{"formula": "K2CuC2O6", "sg": "Fdd2", "case": "at 9 GPa", "xc": "AM05", "net magnetic moment μ [μ_B/atom]": 0.09}
{"formula": "SrV2Al9", "sg": "P6/mmm", "xc": "PET-OMat-S (machine-learned potential)", "volume [A^3/atom]": 17.6}